First-principles data

compound & system & measured & functional & result \\
\hline
hexagonal close-packed lanthanum & (10$\bar{1}$0) surface plane, 9.5 Å thick layer & bulk La (fcc, Fm-3m): band gap = 0 eV (a metal, no gap) & DFT-r2SCAN & calculated band gap 0.00 eV \\
magnesium metagermanate ilmenite & (11$\bar{2}$0) surface plane, 7.4 Å thick layer & - & DFT-PBE & ionization potential 7.00 eV \\